Computed values

SnAs2Se4 in I-4m2 by r²SCAN → cell volume per atom 24.4 Å³/atom